DFT results

r2SCAN run on AlZrSc (I4mm) finished: ωp = 3.72 eV, rms band velocity at the Fermi level = 4.01 ×10⁵ m/s, ρλ = 15.0 ×10⁻¹⁶ Ω m², lowest free-carrier plasma energy = 2.58 eV, Drude plasma energy (maximum over directions) = 4.18 eV, resistivity × MFP along the best axis = 12.3 ×10⁻¹⁶ Ω m²
r2SCAN run on Pt6IrRh (P4/mmm) finished: DOS(EF) (with SOC) = 1.52 per eV per atom, cohesive energy with SOC = 5.28 eV per atom